First-principles data

With MACE-MPA-0 (machine-learned potential), we obtain for Al4 Er1 Nb1 (space group F-43m) a heat of formation of -0.39 eV per atom.
Calculations on BaS2 (space group Immm) with N12 yield a heat of formation of -1.32 eV per atom.
With PET-MAD-S 1.6 (machine-learned potential), we obtain for In2 K1 Na1 Si2 (space group P4mm) a heat of formation of -0.03 eV per atom.
Calculations on Co1 Fe3 N2 Ni2 Zn2 (space group Fmmm) with hybrid DFT (HSE06) yield a heat of formation of -0.13 eV per atom.
With DFT (r2SCAN), we obtain for Ba1 Na2 O2 (space group P-3m1) a heat of formation of -1.96 eV per atom.
Calculations on Hg2 S1 Se3 Zn2 (space group R3m) with DFT (LDA) yield a heat of formation of -0.44 eV per atom.
Calculations on CaPdAgGa (space group R3m) with PET-OMAD-S (machine-learned potential) yield a heat of formation of -0.49 eV per atom.
With MACE-MPA-0 (machine-learned potential), we obtain for Er1 Mn2 Si2 (space group I4/mmm) a heat of formation of -0.67 eV per atom.